Calculated properties

| Compound | Symmetry | Theory | Remark | Enthalpy of formation [eV atom⁻¹] |
|---|---|---|---|---|
| half-Heusler CoSnTa | F-43m, No. 216 | r2SCAN | - | -0.26 |
| trigonal Br6PbRbTl | P312, No. 149 | r2SCAN | - | -1.19 |
| tetragonal AlAu4Y5 | P4/mmm, No. 123 | mBEEF | doubtful: it includes the strain energy of another functional's geometry | -0.93 |
| HfPdCuGa | F-43m | r2SCAN+SOC | - | -0.52 |